Simulation summary

Formula  Symmetry  Case  Functional  Remark  Result
RhPt  R-3m  +1.6% biaxial strain in the (0001) plane, other dimensions held  LDA  -  mean density of states in a window of roughly ±0.2 eV centred on EF 1.723 states/eV per atom; average Fermi velocity 4.184 10⁵ m/s
VSnTe₄  -  isolated sheet  PBEsol  doubtful  mean density of states in a window of roughly ±0.2 eV centred on EF 0.468 states/eV per atom
TiWCP  R3m, no. 160  +3.6% biaxial strain in the (10-10) plane, other dimensions held  PBE  -  mean density of states in a window of roughly ±0.2 eV centred on EF 0.594 states/eV per atom; average Fermi velocity 3.521 10⁵ m/s
WRuO4  P-6m2  -  LDA  -  mean density of states in a window of roughly ±0.2 eV centred on EF 0.687 states/eV per atom; near-EF spin polarization 8.69 %; maximum atom-resolved spin moment 0.333 Bohr magnetons
PbVN₂  R3̄m, no. 166  at 4 GPa  PBEsol  doubtful  mean density of states in a window of roughly ±0.2 eV centred on EF 0.358 states/eV per atom
Eu₂PtAu  Fm3̄m, no. 225  +1.2% biaxial strain in the (001) plane  PBEsol  doubtful  mean density of states in a window of roughly ±0.2 eV centred on EF 1.594 states/eV per atom; near-EF spin polarization 70.77 %
MoReSe₄  P6̄m2, no. 187  -  PBE  -  mean density of states in a window of roughly ±0.2 eV centred on EF 0.611 states/eV per atom
CoAu2Ag  C2/m  +1.6% uniaxial strain along [100], other dimensions held  PBEsol  -  mean density of states in a window of roughly ±0.2 eV centred on EF 1.030 states/eV per atom; average Fermi velocity 2.770 10⁵ m/s; near-EF spin polarization -70.42 %; maximum atom-resolved spin moment 1.770 Bohr magnetons; elastic strain energy 2.611 meV per atom; uniaxial normal stress (compression negative) 3.369 GPa
Ge₃C  P4̄m2, no. 115  -  PBEsol  -  mean density of states in a window of roughly ±0.2 eV centred on EF 0.110 states/eV per atom; modulus of rigidity (Hill average) 65.75 GPa; E_Hill 162.2 GPa; elastic tensor component C11 180.1 GPa; elastic tensor component C12 54.85 GPa; elastic tensor component C13 65.54 GPa
CuCo₂Ni  Pmm2, no. 25  +3.38% shear strain between [100] and [001]  PBE  -  mean density of states in a window of roughly ±0.2 eV centred on EF 1.068 states/eV per atom; average Fermi velocity 2.618 10⁵ m/s; near-EF spin polarization -70.71 %; maximum atom-resolved spin moment 1.804 Bohr magnetons; elastic strain energy 2.768 meV per atom
WMo₂GeSi₅  Cm, no. 8  -3.6% uniaxial strain along [010]  WC  -  mean density of states in a window of roughly ±0.2 eV centred on EF 0.103 states/eV per atom
Ni₂Cu  I4/mmm, no. 139  +2% biaxial strain in the (001) plane, other dimensions held  PBEsol  -  mean density of states in a window of roughly ±0.2 eV centred on EF 1.449 states/eV per atom; average Fermi velocity 2.193 10⁵ m/s; near-EF spin polarization -71.55 %; maximum atom-resolved spin moment 0.481 Bohr magnetons; elastic strain energy 10.84 meV per atom; average in-plane normal stress (+ tensile, − compressive) 7.846 GPa